compound; case; theory; ZPE contribution to E_a (from the adsorbed state) [eV]; zero-point energy correction to the adsorption energy before reaction [eV]
clean Si(001)-2×1; reaction SiH3Cl(g) → SiH2Cl* + H* (dissociative adsorption) at facing atoms of two dimer rows (bare Si and bare Si), 2.36 nm² cell; r2SCAN+rVV10; 0.00; 0.00